Calculated properties

Calculations on pre-perovskite PbTiO3 [I4/m] (+2.4% biaxial strain in the (001) plane) with SevenNet-l3i5 (machine-learned potential) yield a ΔE vs. the undeformed cell of 3.538 meV/atom and an average in-plane stress (tensile positive) of 1.442 GPa.
With LDA, we obtain for ZnPbSSe [P3m1, No. 156] (cell parameters taken from PbCdSSe) a calculated energy gap of 0.8 eV.
Calculations on rock-salt germanium monotelluride [Fm-3m, No. 225] with HSE06 yield a calculated energy gap of 0.3 eV. When GeTe (R3m) is measured, the optical gap is 0.8 eV (crystalline, approximate absorption edge, probably Burstein-shifted above the true gap).
Calculations on Hg3ZnS2Se2 [Cm] with MACE-MPA-0 (machine-learned potential) yield a cell volume per atom of 27 Å^3/atom.